PBEsol on HSE06 geometries predicts that C on N's site next to C on N's site in wurtzite AlN (P63mc) (charge +3, spin 1/2, about Cs symmetry, nucleus: N with 4 Al at 1.85 to 1.90 Å, 3.33 Å from the atom with the most spin) has a ¹⁴N isotropic hyperfine coupling constant of 4.28 MHz, a dipolar hyperfine coupling T of ¹⁴N (A∥ = A_iso + 2T) of 1.40 MHz, an e²Qq/h (¹⁴N) of -0.20 MHz and a local spin population from Voronoi analysis of 0.027 electrons.